Computed values

- Sn2SSe, sheet, on the lattice of Ge2SSe: GGA-PBEsol CBM depth below vacuum 3.23 eV
- ZrAsBr, free-standing 2D crystal, uniaxial strain εyy = +2.4%, y in-plane and ⊥ shortest lattice vector: PBE0@PBE (remark: doubtful) CBM depth below vacuum 2.80 eV
- Ti2S3Se, sheet, +1% uniaxial strain along a shortest lattice vector: revPBE CBM depth below vacuum 5.71 eV
- GeBiSbTe4, free-standing 2D crystal, isotropic in-plane strain of +2%: r2SCAN+rVV10 (remark: doubtful) CBM depth below vacuum 4.64 eV
- aluminium monoselenide, free-standing 2D crystal, εxx = +1.5%, other strain components zero, x ∥ shortest lattice vector: r²SCAN CBM depth below vacuum 3.42 eV
- BiSbSTe2, free-standing 2D crystal: HSE06@PBE (remark: doubtful) CBM depth below vacuum 3.96 eV
- antimony(III) selenide, free-standing 2D crystal: GGA-PBEsol CBM depth below vacuum 4.45 eV
- CrPSe4, free-standing 2D crystal, isotropic in-plane strain of +3%: HSE06 CBM depth below vacuum 4.91 eV
- HfSeTe, free-standing 2D crystal, isotropic in-plane strain of +1.5%: RPBE CBM depth below vacuum 4.57 eV
- GeSb2Se2Te2, free-standing 2D crystal: GGA-PBE (remark: doubtful) CBM depth below vacuum 3.99 eV
- indium(II) selenide, free-standing 2D crystal, isotropic in-plane strain of +1.5%: LDA CBM depth below vacuum 5.03 eV
- stannic sulfide, free-standing 2D crystal, isotropic in-plane strain of +4.5%: HSE06@PBE CBM depth below vacuum 5.14 eV